Simulation summary

## Sc8InAl2 in Immm
r²SCAN results
nearest neighbours (Sc–Al): 2.90 Å
nearest neighbours (Sc–Sc): 3.01 Å
nearest neighbours (Sc–In): 3.08 Å

## hexagonal ScAl$_2$ in P6$_3$/mmc, No. 194
r²SCAN results
nearest neighbours (Al–Al): 2.59 Å
nearest neighbours (Sc–Al): 3.11 Å

## monoclinic CaPb$_2$SnS$_4$ in P2/m, No. 10
r2SCAN+rVV10 results
nearest neighbours (Ca–S): 2.86 Å
nearest neighbours (Sn–S): 2.89 Å
nearest neighbours (Pb–S): 2.96 Å

## hexagonal SrPdGa in P6$_3$/mmc, No. 194
r²SCAN results
nearest neighbours (Pd–Ga): 2.51 Å
nearest neighbours (Sr–Pd): 3.37 Å